Calculated properties

Task: estimate the r2SCAN meta-GGA result for an O atom (bonded to 1 In, 1 Ga and 1 Zn; 3.05 Å from the defect) at interstitial H (charge -1; as H on metal; nearest metals In at 1.8 Å, In at 1.9 Å, In at 2.6 Å, Zn at 3.2 Å and In at 3.6 Å) in amorphous InGaZnO₄ cooled from the melt at 270 K/ps (remark: such values missed their lab check; a learned potential made the glass; usually not the lowest form at this charge).
Answer: ¹⁷O quadrupole coupling constant (C_Q) 4.63 MHz and asymmetry parameter of the nuclear quadrupole interaction 0.85